First-principles data

HSE06 on r²SCAN+rVV10 geometries predicts that HfS2 (P-3m1) with As on 5.56% of the S sites (1.7×10²¹ cm⁻³) (bulk layered crystal, periodic array of neutral dopants, at the undoped r2SCAN+rVV10 lattice, no spin-orbit coupling) (remark: not checked against measurements) has a magnetic moment per dopant of 1 μB, a magnetic moment on As of 0.29 μB and a magnetic moment on As's neighbors of 0.08 μB.